First-principles data

r²SCAN+rVV10 gives antipolar orthorhombic (Pbca) ZrO2 (clamped to the polar phase's (001) plane at +1% biaxial strain, in its own lowest orientation) a CN_eff(Zr) of 6.8, an average bond length l$_{av}$ of Zr of 2.156 Å, a CN_eff(O) of 3.4 and an average bond length l$_{av}$ of O of 2.154 Å.